Crystal; Symmetry; Case; Functional; Remark; Result
baddeleyite (ZrO2); -; defect pair of interstitial H and an O-site vacancy, charge +1, on the O site with 3 Zr at 2.05 to 2.16 Å, atom: Zr with 6 O at 2.04 to 2.19 Å and 1 H at 2.18 Å, 2.1 Å from the defect; r2SCAN ΔSCF; "such values missed their lab check, which had only other elements; the H fills the vacancy"; "ΔEB(Zr 3d) relative to the perfect crystal 0.33 eV; initial-state component of the zirconium 3d XPS chemical shift, referenced to the defect-free host 0.39 eV; final-state relaxation contribution to the Zr 3d BE shift from the perfect-lattice value -0.06 eV"
Hf1 O4 Zr1; Pc; interstitial H, polar orthorhombic phase, Hf and Zr in alternate (001) planes, charge -1, atom: Zr with 1 H at 1.95 Å and 7 O at 2.07 to 2.29 Å, 1.9 Å from the defect; PBEsol ΔSCF on r2SCAN geometries; such values missed their lab check, which had only other elements; ΔEB(Zr 3d) relative to the perfect crystal -0.53 eV
orthorhombic Hf0.5Zr0.5O2(100) on amorphous SiO2; -; "Zr atom (bonded to 6 O at 2.01 to 2.53 Å; 2.0 Å from the defect's centre; 3.7 Å into the orthorhombic Hf0.5Zr0.5O2 from the interface) at an O vacancy (charge 0; 3.0 Å into the orthorhombic Hf0.5Zr0.5O2 from the interface) in a stack"; PBEsol ΔSCF on HSE06 geometries; "atoms' shifts narrowly missed their lab check; one small model of the interface; the alloy is an ordered stand-in"; "core-level Zr 3d binding-energy shift (relative to the mean line inside the orthorhombic Hf0.5Zr0.5O2 without the defect) -1.07 eV; initial-state part of the Zr 3d shift (relative to the mean line inside the orthorhombic Hf0.5Zr0.5O2 without the defect) -0.47 eV; final-state contribution to the Zr 3d core-level shift relative to the average line inside defect-free orthorhombic Hf0.5Zr0.5O2 -0.60 eV"